Computed values

r2SCAN run on TiV6Mo2 [C2/m] finished: V/N = 14.2 Å³ per atom